Calculated properties

Compound & System & Method & ΔE$_{sub}$ [eV] \\
\hline
Cr3Si-type Nb$_3$Si & Mg$_{Nb}$, site fraction 1/24 & HSE & 0.79 \\